Computed values

β-Si3N4, P_Si, charge 0, spin 1/2, about C1 symmetry, nucleus: N with 1 P at 1.69 Å and 2 Si at 1.74 to 1.75 Å, 1.69 Å from the atom with the most spin
functional: r2SCAN on HSE06 geometries
remark: this charge is never the stable one; in a test radical the isotropic part was over 25% off the all-electron value
isotropic ¹⁴N hfcc: 25.0 MHz
b(¹⁴N) in A∥ = a + 2b: 2.81 MHz